DFT results

1. titanium silicide Ti₅Si (R32): rSCAN density of states within about 0.2 eV of the Fermi level 0.820 states/eV per atom
2. intermetallic Fe₄CoAl₂ (R-3m): MACE-MPA-0 (machine-learned potential) bulk modulus 151 GPa
3. Sn₃GeO₄ (P2/c): HSE06 calculated band gap 0.0 eV
4. rubidium lithium holmium fluoride Rb₂LiHoF₆ (Fm-3m): SevenNet-l3i5 (machine-learned potential) volume 16 Å³/atom
5. intermetallic Ru₃NiAl₄ (Cmmm), +0.8% uniaxial strain along [001]: mBEEF density of states within about 0.2 eV of the Fermi level 0.449 states/eV per atom
6. Ag₅Se₂Cl (C2/m), +1.6% biaxial strain in the (001) plane: HSE06 calculated smallest direct gap 2.223 eV, hole mass (harmonic mean over directions) 0.672 m_e, energy relative to the unstrained cell 2.225 meV/atom, mean in-plane stress, positive in tension 1.047 GPa
7. B₂SbAs (Cm), Cm order with 56% unlike pairs: HSE06 calculated band gap 1.3 eV
8. scandium gallium nitride ScGa₂N₃ (Amm2): SCAN calculated smallest direct gap 1.101 eV